As1 Br1 Cd2 (space group P3m1, #156), (0001) biaxial strain, ε = +1% by GGA-PBE => computed band gap 0.00 eV
Hg6 S2 Se3 Te1 (space group P3m1, #156), (0001) biaxial strain, ε = +2% by LDA => E(ε) − E(0) 6.123 meV atom⁻¹, avg. in-plane stress (+ = tension) 1.754 GPa
Cs2InBiF6 (space group Fm-3m) by MACE-MPA-0 (machine-learned potential) => minimum optical phonon frequency ω_min at the Γ point (imaginary modes negative) -59.27 1/cm
InAlGa2O6 (space group Cm), +2.4% uniaxial strain along [100] by SevenNet-l3i5 (machine-learned potential) => V/N 11.2 A^3/atom
aluminum nitride, uniaxial [11-20] strain of +2.4% by GGA-PBE => minimum optical phonon frequency ω_min at the Γ point (imaginary modes negative) 236.6 1/cm, mean electronic dielectric constant ε_∞ 4.572, polarization-averaged long-wavelength refractive index 2.138; vs experimental value: unstrained AlN (P63mc): electronic permittivity = 4.6; unstrained AlN (wurtzite, P63mc): refractive index = 2.15 (300 K, infrared)
CdMg3O4 (space group Cm), +1.8% shear strain between [010] and [001] by PBE0@PBE => computed direct gap E_g,dir 3.963 eV
TaCuAl10 (space group R-3), +2% uniaxial strain along [0001] by GGA-PBEsol => c-axis lattice parameter 26.87 Å, density ρ 4.505 g/cm³, average distance from each atom to its closest neighbor 2.750 Å, shortest Ta nearest-neighbour distance 2.793 Å, longest Ta–X distance (X = first-shell neighbor) 2.855 Å, average strain perpendicular to the loading direction -0.735 %
SnGeO4 (space group P-421m) by LDA => electron effective mass 0.17 m0
27R-silicon carbide (space group R3m, #160), uniaxial [1-100] strain of +1% by GFN1-xTB (tight binding) => computed direct gap E_g,dir 3.098 eV; vs experimental value: unstrained SiC (cubic, F-43m): smallest direct gap = 6.0 eV (300 K)
calcium iodide (space group Pnnm, #58) by LDA => electron effective mass 0.58 m0
Br3 Cl3 Cs2 Pb2 (space group Pmm2, #25) by GGA-PBEsol (remark: doubtful: the result may have an error that comes from the set-up or the analysis) => electron effective mass 0.33 m0
Al1 Ga1 In1 N3 (space group P3m1, #156) by PET-OMat-S (machine-learned potential) => isotropic shear modulus μ (Hill approximation) 86.96 GPa, Young's modulus (Voigt–Reuss–Hill average) 219.2 GPa, elastic stiffness c11 283.3 GPa, elastic stiffness c12 87.59 GPa, elastic stiffness c13 72.92 GPa, elastic stiffness c33 341.4 GPa